Calculated properties

| crystal | functional | remark | rate per path of descending the step by a hop (25 °C) [s⁻¹] | rate per path of descending the step by a hop (100 °C) [s⁻¹] | rate per path of descending the step by a hop (250 °C) [s⁻¹] | rate per path of descending the step by a hop (400 °C) [s⁻¹] |
|---|---|---|---|---|---|---|
| a single Ag adatom at an A step (with a square microfacet) of Cu(111) | transition-state theory on PBEsol with r²SCAN+rVV10's prefactor | the same calculation in r2SCAN+rVV10 missed its lab check on barriers | 1100 | 75000 | 8.9e+06 | 1.3e+08 |